Within DFT-r2SCAN, SnLuSbO6 [P312] is found to have an effective mass of holes in the a–b plane of 9.4 m0 and a hole effective mass along c of 2.6 m0.
Within DFT-r2SCAN, Na2KPO2S2 [C2] is found to have an effective hole mass along a direction tilted 18° from the normal to the a–b plane of 1.3 m0, a hole eff. mass (b direction) of 5.8 m0 and an effective hole mass along a direction 18° from the a axis of 11 m0.
UCs4Se4 [I-42m] was studied in r²SCAN+rVV10, where its effective mass of holes in the a–b plane equals 34 m0.
Within DFT-r2SCAN, double perovskite ScCa2SbO6 is found to have an effective hole mass along a direction tilted 16° from the normal to the a–b plane of 3.3 m0, a hole eff. mass (b direction) of 5.2 m0 and an effective hole mass along a direction 16° from the a axis of 5.3 m0.